Simulation summary

## tetragonal C3 Ta2 Ti1 [I4/mmm]
LDA results
remark: doubtful: it includes the strain energy of another functional's geometry
formation energy from the elements: -0.80 eV atom⁻¹

## monoclinic Ge2 N8 Si3 Sn1 [C2], In-for-Si substitution (In_Si) (site 2 of 2), sublattice concentration 1/6
r2SCAN results
total magnetization of the cell: 1 Bohr magnetons
max. atomic spin moment ms: 0.397 Bohr magnetons

## Ga2O3 [P-1], neutral Ga vacancy (4-fold site), 30-atom cell, Ga-rich
MACE-MPA-0+D3(BJ) (machine-learned potential) results
energy of formation: 9.87 eV

## Ru3Rh [Cmcm], (001) surface, 6.5 Å film
PBEsol results
work function: 5.31 eV